Calculated properties

| Crystal | Space group | Functional | C44 [GPa] | Hill-averaged Poisson ratio | Longitudinal wave speed c$_L$ in a polycrystal [km/s] | S-wave velocity of the polycrystalline material [km/s] | Debye temperature from elastic constants [K] |
|---|---|---|---|---|---|---|---|
| NbZrC | P-62m, No. 189 | PET-OMat-S (machine-learned potential) | 112.3 | 0.309 | 6.376 | 3.350 | 458.5 |
| ordered Cs$_{1.5}$Na$_{1.5}$P | R-3m, No. 166 | PET-OMat-S (machine-learned potential) | 4.25 | 0.379 | 2.339 | 1.032 | 101.8 |